Computed values

When ZrOs3B2 (space group P6/mmm) is calculated with MACE-MPA-0 (machine-learned potential), the shear modulus (Hill average) is 98.77 GPa, the Young's modulus (Hill average) is 263.4 GPa, the elastic constant C11 is 379.7 GPa, the elastic constant C12 is 274.4 GPa, the elastic constant C13 is 143.4 GPa and the elastic constant C33 is 487.9 GPa.
When Pd2Cu4Ag (space group Cm) is calculated with PET-OMat-S (machine-learned potential), the shear modulus (Hill average) is 39.43 GPa, the Young's modulus (Hill average) is 108.0 GPa, the highest zone-centre vibration of the computed cell is 213.5 cm⁻¹, the energy of mixing from Pd2Ag5 and Pd2Cu5 in the C2/m structure is 38.03 meV/atom, the Poisson's ratio (Hill average) is 0.370 and the longitudinal speed of sound in a polycrystal is 4.386 km/s.
We ran MACE-MPA-0 (machine-learned potential) on orthorhombic Al1 Bi2 Se4 (space group Pbam) and found that its shear modulus (Hill average) is 14.77 GPa, its Young's modulus (Hill average) is 37.43 GPa, its highest zone-centre vibration of the computed cell is 253.2 cm⁻¹, its Poisson's ratio (Hill average) is 0.267, its longitudinal speed of sound in a polycrystal is 2.639 km/s and its transverse speed of sound in a polycrystal is 1.487 km/s.
We ran PET-OMat-S (machine-learned potential) on tetragonal Cu2 Fe4 Ti5 Zr1 (space group I4/mmm) and found that its shear modulus (Hill average) is 52.55 GPa, its Young's modulus (Hill average) is 140.5 GPa, its highest zone-centre vibration of the computed cell is 281.8 cm⁻¹, its energy of mixing from Zr3Fe2Cu and Ti3Fe2Cu in the P4/mmm structure is 32.20 meV/atom, its Poisson's ratio (Hill average) is 0.337 and its longitudinal speed of sound in a polycrystal is 5.623 km/s.
We ran PET-OMat-S (machine-learned potential) on KRb3Li4Te4 (space group I4mm) and found that its shear modulus (Hill average) is 10.75 GPa, its Young's modulus (Hill average) is 26.86 GPa, its highest zone-centre vibration of the computed cell is 309.8 cm⁻¹, its energy of mixing from RbLiTe and KLiTe in the P4/nmm structure is 1.881 meV/atom, its Poisson's ratio (Hill average) is 0.249 and its longitudinal speed of sound in a polycrystal is 3.006 km/s.
We ran EAM (force field) on tetragonal Co1 Ni4 Pd3 (space group I4/mmm) and found that its shear modulus (Hill average) is 52.11 GPa, its Young's modulus (Hill average) is 140.5 GPa, its elastic constant C11 is 192.4 GPa, its elastic constant C12 is 133.7 GPa, its elastic constant C13 is 136.7 GPa and its elastic constant C33 is 190.7 GPa.
We ran r2SCAN on tetragonal Bi1 K1 Sr1 (space group P4/nmm) and found that its shear modulus (Hill average) is 6.37 GPa, its Young's modulus (Hill average) is 16.74 GPa, its elastic constant C11 is 29.21 GPa, its elastic constant C12 is 2.24 GPa, its elastic constant C13 is 11.98 GPa and its elastic constant C33 is 26.46 GPa.
When tetragonal Co12 Ta2 W1 (space group I4/m) is calculated with PET-OMat-S (machine-learned potential), the shear modulus (Hill average) is 93.70 GPa, the Young's modulus (Hill average) is 242.6 GPa, the elastic constant C11 is 299.1 GPa, the elastic constant C12 is 124.1 GPa, the elastic constant C13 is 163.1 GPa and the elastic constant C33 is 270.0 GPa.
When wurtz-stannite Ag2CdSiS4 is calculated with MACE-MPA-0 (machine-learned potential), the shear modulus (Hill average) is 15.36 GPa, the Young's modulus (Hill average) is 41.96 GPa and the Poisson's ratio (Hill average) is 0.366.
We ran PET-MAD-S 1.6 (machine-learned potential) on monoclinic Cu3 Pt1 Zn1 (space group C2/m) and found that its shear modulus (Hill average) is 49.65 GPa, its Young's modulus (Hill average) is 133.8 GPa, its Poisson's ratio (Hill average) is 0.347, its longitudinal speed of sound in a polycrystal is 4.245 km/s, its transverse speed of sound in a polycrystal is 2.055 km/s and its elastic Debye temperature is 294.4 K.
We ran PET-OMat-S (machine-learned potential) on cubic Mo12 Pb1 Sn3 (space group Fm-3) and found that its shear modulus (Hill average) is 97.19 GPa, its Young's modulus (Hill average) is 251.4 GPa, its highest zone-centre vibration of the computed cell is 250.7 cm⁻¹, its energy of mixing from Mo3Sn and Mo3Pb in the Pm-3n structure is 0.814 meV/atom, its Poisson's ratio (Hill average) is 0.293 and its longitudinal speed of sound in a polycrystal is 5.602 km/s.
We ran PET-OMat-S (machine-learned potential) on tetragonal Ba1 Cu1 Ga3 (space group I4mm) and found that its shear modulus (Hill average) is 27.48 GPa, its Young's modulus (Hill average) is 69.69 GPa, its elastic constant C11 is 86.99 GPa, its elastic constant C12 is 24.72 GPa, its elastic constant C13 is 38.08 GPa and its elastic constant C33 is 74.84 GPa.